Compound; Space group; System; Functional; Remark; Result
titanium vanadium oxide TiV2O7; No. 205; -; r2SCAN+U; -; magnetization M 0.0 Bohr magnetons per atom
(11-21) Al1 As1 Ge2 Si2 surface; No. 156; -; r²SCAN; may be polar; surface energy σ 1.2 J/m²
As6 Mg3 Si3 Te1 Zn1; No. 146; -; r2SCANh; -; "electronic dielectric constant 8.49; lowest optical phonon frequency at Γ 71 1/cm; maximum phonon frequency ω_max at Γ (with NAC) 412 1/cm"
KNaGa2Te4; C2/c; -; HSE; -; theoretical smallest direct gap 2.09 eV
iron palladium phosphide FePdP; No. 129; -; r²SCAN; -; mean atomic volume 13 A^3/atom
Au3 Hf2 Pt2 Sc3 Sn5; No. 44; temperature: 300, bands: hse06, carriers: holes, doping: 19; phonons at Γ and the response to a field (r2SCAN); -; "static dielectric constant ε_s (AMSET input) 19.5; ħω_po 22 meV"
Ga1 Ge2 Mn2 N5; No. 21; -; r²SCAN; -; heat of formation -0.4 eV/atom
Hf2 Se1 Te1; No. 187; element: Te; r2SCAN+rVV10, harmonic; -; RMS displacement of Te along one axis at 298 K (r2SCAN+rVV10) 0.062 Å
Be1 Ga2 Ge1 N4; No. 31; -; HSE; -; theoretical electronic band gap 4.0 eV
Cd4 S3 Se1; No. 115; -; r2SCAN+rVV10; -; bulk modulus B_0 61 GPa
Ga1 Ge1 Li2 N1 O3; No. 40; -; a calculation of effective masses (r2SCAN on HSE06's structure, without spin-orbit coupling); -; "energy of the lowest opposite-spin conduction state above the conduction band minimum 0.00 eV; vertical energy gap from the conduction band edge to the next band up 2.93 eV; minimum splitting between the top two valence bands near the VBM 0.24 eV; m_h* along the lightest direction 1.80 m_0; effective hole mass m_h* along the direction of largest mass 5.17 m_0; splitting between the spin-up and spin-down valence band maxima 0.00 eV"
Al2 Mg1 P4 Si1; No. 8; -; r2SCAN, of the electrons alone, at long wavelengths; -; "birefringence Δn 0.047; refractive index n 2.749"